Computed values

Task: estimate the r2SCAN result for CsAsF4 (cesium tetrafluoroarsenate(III)) in P2_1.
Answer: frequency ω of the strongest infrared-active mode 365 cm⁻¹, highest infrared intensity among the vibrational modes 387 km/mol, total IR intensity 1307 km/mol and maximum polar LO phonon wavenumber 652 cm⁻¹